Simulation summary

Co0.75Fe0.25Si (space group P213), random-alloy phase by r2SCAN => average first-neighbour Fe–Fe interatomic distance 2.72 angstrom, mean nearest-neighbor Fe–Co bond distance 2.70 angstrom, mean nearest-neighbor Fe–Si bond distance 2.36 angstrom, average first-neighbour Co–Co interatomic distance 2.70 angstrom, mean nearest-neighbor Co–Si bond distance 2.36 angstrom
Y3SbO7(0 1 1) (space group Cmcm), top layer O, then 2 O, from the bulk band edges by HSE06 => CBM depth below vacuum 2.28 eV
Zr3Y4O12 (space group P-1), N replacing O (NO), site 2i at 0.17 0.43 0.57 by r2SCAN with HSE06 band edges => PL FWHM (300 K, electron capture, initial charge 0) 0.71 eV
C22H18CuN10O14S4(1 0 -1) (space group P-1), top layer 2 H (out of OH2), then S, C, O (out of OH2) and C, from the bulk band edges by r2SCAN+rVV10 => CBM depth below vacuum 4.14 eV
TiBa4N4 (space group P-1), N interstitial (N_i) by r2SCAN with HSE06 band edges => number of unpaired electrons (q = +1) 2, number of unpaired electrons (q = 0) 1, number of unpaired electrons (q = -1) 0.00
two-layer pseudowollastonite (monocalcium silicate), Ca monovacancy (VCa), site 4c at 0.25 0.25 0, in the growth that favours it most by r2SCAN with HSE06 band edges (remark: further charges may be stable) => charge-state +2 formation energy (EF at the VB maximum) 5.88 eV, charge-state -1 formation energy (EF at the VB maximum) 5.86 eV, charge-state -2 formation energy (EF at the VB maximum) 8.19 eV
copper indium disulfide (CuInS2) (space group Pna21), (0 1 0) slab, top layer S, then CuIn, from the bulk band edges by HSE06 => E_vac − E_VBM 5.67 eV; vs experiment: CuInS2 (I-42d): ionisation energy 5.05 eV
AlNiLa3S7(11-20) (space group P63), top layer La, then La by r2SCAN => local moment on the nickel atoms nearest the surface 1.40 Bohr magnetons
β-gallium sesquioxide (space group C2/m), gallium–oxygen divacancy (VGa–VO) by r2SCAN (remark: v_Ga–v_O can rearrange into a lower defect) => metastable (+1/0) charge transition level above the VBM 0.21 eV
RbSm3F10 (space group Fm-3m), (110) surface, ending in F (out of 5 F) over 2 F, 2 Sm, 4 F (out of 5 F) and Rb2Sm2F6 by r2SCAN (remark: 4f levels left out) => offset of occupied surface levels above the VB edge 0.19 eV, unoccupied surface-state depth (Ec − Ess) 0.59 eV, isotropic part of the surface stress tensor (positive for tension) 0.9 N/m
GeAs2O4 (space group P21/c), interstitial As by r2SCAN with HSE06 band edges (remark: further charges may be stable) => (+3/+2) charge transition level above the VBM 0.60 eV, (+3/+2) charge transition level below the CBM 3.38 eV, (+2/+1) charge transition level above the VBM 1.14 eV, (+2/+1) charge transition level below the CBM 2.84 eV, (+1/0) charge transition level above the VBM 1.45 eV, (+1/0) charge transition level below the CBM 2.53 eV
ErKTe2(0001) (space group R-3m), top layer half a plane of K, then Te, from the bulk band edges by HSE06 (remark: 4f levels left out) => CBM depth below vacuum 0.12 eV